{"compound": "Hf2Cu2Ga3", "space_group": "Cmcm", "method": "r²SCAN", "interband ε2 (3 eV)": 14, "interband ε2 (5 eV)": 13}
{"compound": "Ca2PdPt3Sn4", "space_group": "P-4m2", "method": "r²SCAN", "formation energy [eV/atom]": -0.79}